Task: estimate the DFT (r2SCAN) result for CuGeAs2 (I-42d, No. 122).
Answer: net spin moment 0.00 μB per atom

Task: estimate the r2SCAN+rVV10 result for a neutral vacant I site (Va_I) in Cs4TlI5 (I4, No. 79).
Answer: net magnetic moment of the vacancy supercell relative to the pristine supercell 1 μ_B

Q: What does r2SCAN+rVV10 give for ZnAlSbTe (R3m, No. 160)?
A: The heat of formation is -0.38 eV/atom.

Task: estimate the DFT (r2SCAN) result for LaO(O2) (Cmcm, No. 63) (remark: the magnetic order is undecided).
Answer: largest atomic magnetic moment 0.33 μ_B, net magnetization 0.00 T and energy of the lowest non-ferromagnetic order relative to the ferromagnetic state -1 meV per magnetic atom